formula & theory & band-gap ZPR (fixed lattice, r2SCAN phonons) [meV] & electron–phonon band gap shift at 300 K from r2SCAN phonons, excluding thermal expansion [meV] \\
\hline
B3 beryllium selenide & r2SCAN's harmonic phonons & -153 & -205 \\